Task: estimate the PBE+D3(BJ) result for Pt3SSe3Te2 (P3m1, no. 156) ((0001)-plane biaxial strain: +1.5%).
Answer: average volume per atom 21.0 Å3/atom

Task: estimate the PET-OMat-S+D3(BJ) (machine-learned potential) result for layered perovskite Li2La2Ti3O10 ((110)-plane biaxial strain: +0.75%).
Answer: average volume per atom 11.5 Å3/atom

Task: estimate the optB88-vdW result for ZrVTi2Si4 (Cmmm, no. 65).
Answer: average volume per atom 15.5 Å3/atom

Q: What does PET-MAD-S 1.6 (machine-learned potential) give for Cs2SnPbI6 (P4/mmm, no. 123)?
A: The average volume per atom is 49.7 Å3/atom.

Task: estimate the rev-vdW-DF2 result for W2MoReSe8 (Pmm2).
Answer: average volume per atom 20.5 Å3/atom

Task: estimate the DFT (PBEsol) result for RhCuAl4 (P4/mmm, no. 123).
Answer: average volume per atom 16.3 Å3/atom

Q: What does rev-vdW-DF2 give for SbB7N8 (Cmm2)?
A: The average volume per atom is 9.2 Å3/atom.

Task: estimate the PBE+U result for cubic perovskite CsCaF3.
Answer: average volume per atom 19.3 Å3/atom